Simulation summary

1. Ca4Sn2Se7S (space group Pm): HSE theoretical E_g 0.97 eV
2. LaZrBi (space group P4/nmm): MACE-MPA-0 (machine-learned potential) elastic stiffness coefficient c44 16.14 GPa, Poisson's ratio (Voigt–Reuss–Hill average) 0.365, longitudinal wave velocity of the polycrystalline aggregate 3.347 km/s, polycrystalline shear wave velocity 1.542 km/s, Debye temperature (elastic) 167.7 K